First-principles data

Cu5 Ni1 Pt4, (100) slab, around 13 Å in thickness, indices relative to the ordered structure's axes, outermost Cu exchanged for Ru | PBEsol | density of states within about 0.2 eV of the Fermi energy 1.034 states/eV per atom | near-E$_F$ spin polarization -5.61 % | maximum atom-resolved spin moment 1.491 μB
SnTeS4 (C2/m), sheet, 2 layers | HSE12 | calculated direct band gap 1.769 eV
C2 Sb1 Si1 Ti4 (P$\bar{6}$m2, no. 187), neutral Si antisite on the C site, pure-element reservoirs, 32-atom supercell | PBEsol | formation energy E$_f$ 3.06 eV
LTO La$_2$NiO$_4$, Ba dopant on a La site, Ba doping level: 12.5% | r2SCAN | net spin magnetic moment per cell 7 μB | maximum atom-resolved spin moment 1.503 μB
Hf2 Se10 Sn2 Zr1 (P$\bar{1}$, no. 2), Sb dopant on a Se site (next to 1 Hf and 2 Sn), sublattice concentration 1/20 | PET-OMat-S (machine-learned potential) (remark: doubtful: it includes the strain energy of another functional's geometry) | substitutional energy 1.04 eV
Ge3 S1 Se1 Te1 (Cm, no. 8), (010) face, t$_{film}$ = 5.9 Å | r2SCAN (remark: doubtful: it includes the strain energy of another functional's geometry) | specific surface energy 0.31 J/m2
Al2 Fe1 Li1 O6 (C2/m, no. 12), (010) face, t$_{film}$ = 4.2 Å | HSE06 (remark: not the ground state) | specific surface energy 1.58 J/m2
Cs1 Mg1 Na1 O2 (C2/c, no. 15), (110) face, t$_{film}$ = 10.0 Å | PBEsol | specific surface energy 0.41 J/m2